Calculated properties

rhombohedral magnesium tungsten oxide (Mg3WO6) (space group R-3) by PBEsol -> C13 95.81 GPa, C33 200.9 GPa, C44 75.73 GPa, Hill-averaged Poisson ratio 0.290